We ran r2SCAN+rVV10 on the etch step (*O)SiCl3 + HCl(g) → *OH + SiCl4(g) (HCl breaking the last Si-O back bond; once the site has reacted with 2 HCl) on α-cristobalite SiO2(101) with 4.9 single silanols per nm² (1.63 nm² cell) (remark: this method missed its lab check on barriers) and found that its activation energy E$_a$ with respect to the adsorbed reactant state is 1.86 eV, its transition-state energy minus the sum of the isolated reactant energies is 1.36 eV and its reverse barrier height measured from the adsorbed product state is 1.27 eV.